Simulation summary

At the PBEsol ΔSCF on r²SCAN+rVV10 geometries level, a B atom (bonded to 3 F, and to O of the surface) of intact adsorbed BF3 on clean m-HfO2(-111) (adsorbed at a surface density of 0.76 × 10¹⁴ per cm²) (remark: its lab check passed, but had no case like this) shows a core-level B 1s binding energy (from the vacuum level of the adsorbate-free surface, calibrated to one measured line) of 199.15 eV.